{"compound": "clean (001) face of HfO₂ in the monoclinic phase", "system": "surface Hf atom (bonded to 6 O, and to Cl of the adsorbate; 1.1 Å below the adsorbate-free surface's top heavy atom) beside reacted TiCl4 (split into Cl3Ti (on Hf and O) and Cl (on Hf)), coverage = 0.95/nm2", "method": "r²SCAN on r²SCAN+rVV10 geometries", "remark": "the surface is metastable, as it has a lower form; other products may be lower", "ground-state Bader charge of Hf [e]": 2.62, "Bader atomic charge q(Hf) in the core-hole final state, hole charge counted [e]": 2.75}